crystal  method  remark  segregation energy from the same defect in bulk CuAl2 (negative if bound) [eV]
diffusion of the pair of substitutional Mo and a vacancy on Al sites along the (112)[1-10] symmetric tilt grain boundary in θ-CuAl2  PBEsol  not checked against measurements; the defect's lowest form includes an antisite, and might come apart  -1.24